According to r²SCAN (VASP, relaxed), P for Si in plane 3 (site 1, with 4 Si as neighbours) at a contact of amorphous Ti0.33Si0.67 on Si, sample 2 has a segregation energy from the bulk of -0.6 eV, a shift of the electron barrier of -0.555 eV and a volume added by the dopant of 0.793 Å³.

According to r²SCAN (VASP, unrelaxed, k points: 2), substitutional B on Si site 8 (7 Ti and 1 Si neighbors) in the film of the amorphous Ti0.50Si0.50/Si contact (sample 1) has a segregation energy from the bulk of -1.21 eV and a shift of the electron barrier of 0.02 eV.